First-principles data

A (112̄0) slab of rhombohedral AlNbC₂ (aluminum niobium carbide) (space group R3̄m) (film thickness 4.7 Å) was studied in mBEEF, where its density of states within about 0.2 eV of the Fermi level equals 0.417 states/eV per atom.
Within DFT-PBEsol, rhombohedral intermetallic CoPt₃Cu₃(112̄0) (space group R3m) (film thickness 6.6 Å) is found to have a density of states within about 0.2 eV of the Fermi level of 1.169 states/eV per atom, a spin polarisation near the Fermi level of -21.06 % and a largest spin moment on one atom of 1.837 μB.
The (100) surface of Nb2Al3 (space group C2/m) (10.4 Å film) was studied in v2-sregTM, where its density of states within about 0.2 eV of the Fermi level equals 0.512 states/eV per atom.
A (110)-cut slab of intermetallic Zr₂FeIn (slab thickness of about 9 Å, indexed in the ordered cell, In atoms nearest the surface replaced with Al) was studied in BEEF-vdW, where its density of states within about 0.2 eV of the Fermi level equals 0.771 states/eV per atom.
tetragonal intermetallic Ni₃AgAl₄ (space group P4/mmm) was studied in DFT-HSE06, where its density of states within about 0.2 eV of the Fermi level equals 0.241 states/eV per atom.
A (010) slab of orthorhombic Y₇Pt₂Se₂ (yttrium platinum selenide) (space group Imm2) (film thickness 7.5 Å) was studied in DFT-r2SCAN, where its density of states within about 0.2 eV of the Fermi level equals 1.113 states/eV per atom.
A (110) slab of tetragonal Ru₄PdSi₅ (ruthenium palladium silicide) (space group P4/mmm) (film thickness 4.1 Å) was studied in optB88-vdW (remark: doubtful), where its density of states within about 0.2 eV of the Fermi level equals 0.561 states/eV per atom.
Within DFT-r2SCAN, tetragonal intermetallic SrPt₂CuGa(100) (space group I4̄m2) (film thickness 6.3 Å) (remark: doubtful) is found to have a density of states within about 0.2 eV of the Fermi level of 0.351 states/eV per atom.
The (101) surface of SrCoZnP (space group P4/nmm) (3.5 Å film) was studied in HSEsol (remark: doubtful), where its density of states within about 0.2 eV of the Fermi level equals 0.322 states/eV per atom.
The (100) surface of MnAl (space group Pmma) (8.5 Å film) was studied in DFT-r2SCAN, where its density of states within about 0.2 eV of the Fermi level equals 0.569 states/eV per atom, its spin polarisation near the Fermi level equals -32.29 % and its largest spin moment on one atom equals 3.768 μB.
Within HSE03, a (101)-cut slab of intermetallic NiAu₂Zn₃ (slab thickness of about 9 Å, indexed in the ordered cell, Au atoms nearest the surface replaced with Pt) (remark: doubtful) is found to have a density of states within about 0.2 eV of the Fermi level of 0.290 states/eV per atom.
Within DFT-HSE06, Sc4FeRh3 (space group I4/mmm) is found to have a density of states within about 0.2 eV of the Fermi level of 0.273 states/eV per atom.
Within r2SCAN+rVV10+SOC, a (112̄0) slab of rhombohedral NiTe (nickel telluride) (space group R3m) (film thickness 20.7 Å) is found to have a density of states within about 0.2 eV of the Fermi level of 0.517 states/eV per atom.
Within r2SCAN+SOC, tetragonal intermetallic Nb₈Ru (space group I4/mmm) is found to have a density of states within about 0.2 eV of the Fermi level of 0.912 states/eV per atom.
Within r2SCAN+rVV10, tetragonal intermetallic AuAg₂Sn (space group I4̄m2) is found to have a density of states within about 0.2 eV of the Fermi level of 0.215 states/eV per atom and a mean Fermi velocity of 10.39 10⁵ m/s.
Within r2SCAN+SOC, rhombohedral intermetallic YSc₂Pd₄Zn(112̄0) (space group R3̄m) (film thickness 11.4 Å) is found to have a density of states within about 0.2 eV of the Fermi level of 0.653 states/eV per atom.
Within r2SCAN+SOC, trigonal intermetallic NbW₄Mo (space group P3m1) is found to have a density of states within about 0.2 eV of the Fermi level of 0.353 states/eV per atom.
hexagonal intermetallic ScAl₂(101̄0) (space group P6₃/mmc) (film thickness 13.8 Å) was studied in DFT (LDA), where its density of states within about 0.2 eV of the Fermi level equals 0.741 states/eV per atom.
monoclinic intermetallic Cr₃Pd₇ (space group C2/m) was studied in r2SCAN+rVV10 (remark: not the ground state), where its density of states within about 0.2 eV of the Fermi level equals 0.981 states/eV per atom, its spin polarisation near the Fermi level equals 67.98 % and its largest spin moment on one atom equals 3.509 μB.
Within DFT-PBEsol, the (10-10) surface of PdSn (space group P63/mmc) (14.1 Å film) is found to have a density of states within about 0.2 eV of the Fermi level of 0.530 states/eV per atom.
trigonal intermetallic Fe₃Co₂Pt(101̄0) (space group P3̄m1) (film thickness 7.0 Å) was studied in DFT-HSE06, where its density of states within about 0.2 eV of the Fermi level equals 0.261 states/eV per atom and its spin polarisation near the Fermi level equals 5.79 %.
The (101) surface of TbTi2Ga4 (space group I4/mmm) (8.4 Å film) was studied in DFT-PBEsol, where its density of states within about 0.2 eV of the Fermi level equals 1.762 states/eV per atom, its spin polarisation near the Fermi level equals -51.18 % and its largest spin moment on one atom equals 5.927 μB.
Within DFT-PBEsol, tetragonal intermetallic Au₅Sn₄(001) (space group I4/m) (film thickness 8.1 Å) (remark: doubtful) is found to have a density of states within about 0.2 eV of the Fermi level of 0.408 states/eV per atom.
Within DFT-PBEsol, Ge3C (space group R-3m) is found to have a density of states within about 0.2 eV of the Fermi level of 0.100 states/eV per atom, a shear modulus (Hill average) of 54.05 GPa, a Young's modulus (Hill average) of 135.8 GPa, an elastic constant C11 of 153.3 GPa, an elastic constant C12 of 55.65 GPa and an elastic constant C13 of 50.60 GPa.